DFT results

| crystal | space group | method | energy separation between the spin-up and spin-down valence band maxima [eV] | energy separation between the spin-up and spin-down conduction band minima [eV] |
|---|---|---|---|---|
| Sc3Np(BO3)4 | R3 | r2SCAN+U | 2.01 | 0.25 |
| KNiInF6 | P-31c | r2SCAN+U | 0.15 | 0.06 |
| CsCuMnBr6 | P1 | r2SCAN+U+rVV10 | 0.05 | 2.79 |
| Ba2NiFe10Sn2O22 | P-3m1 | r2SCAN+U | 0.00 | 0.55 |
| Rb4CePm3S8 | R-3m | r2SCAN+rVV10 | 1.94 | 0.03 |
| Y6NiSi2S14 | P3 | DFT-r2SCAN | 0.30 | 0.53 |
| CrZrTiO6 | P42nm | r2SCAN+U | 0.16 | 1.71 |
| Ba3CeVS6 | R-3c | r2SCAN+rVV10 | 1.19 | 0.48 |
| Fr3PuO4(OH)2·3H2O | C2/c | r2SCAN+U | 0.18 | 0.09 |
| K2AgCeBr6 | P21/c | r2SCAN+U | 0.68 | 0.84 |
| C18H20CuN4O6 | P-1 | r2SCAN+rVV10 | 0.56 | 0.69 |
| CsPu3F10 | C2/m | r2SCAN+U | 4.38 | 1.40 |
| Na4CeY3S8 | R-3m | DFT-r2SCAN | 2.05 | 0.04 |
| MnInCl6 | C2 | r2SCAN+U+rVV10 | 0.84 | 2.48 |
| ZnRhF6 | R-3 | DFT-r2SCAN | 0.29 | 1.95 |
| Bi2MnF12 | P1 | r2SCAN+U | 0.04 | 0.23 |
| spinel MnCr2O4 | - | r2SCAN+U | 0.09 | 0.11 |
| LiMnF4 | P21/c | r2SCAN+U | 2.08 | 1.82 |
| Cs3Rb3VI8 | R-3m | r2SCAN+U+rVV10 | 0.82 | 0.36 |
| C18H38FeN14Ni | P-1 | r2SCAN+rVV10 | 0.44 | 1.31 |
| C8H10CuN4O6 | P-1 | r2SCAN+rVV10 | 0.02 | 1.19 |
| C22H16Cl2CuN8O8 | P-1 | r2SCAN+rVV10 | 0.02 | 0.64 |
| Cs3EuSb2O6 | P-3m1 | DFT-r2SCAN | 0.09 | 2.82 |
| BiMg2MnO6 | R3 | r2SCAN+U | 1.19 | 2.29 |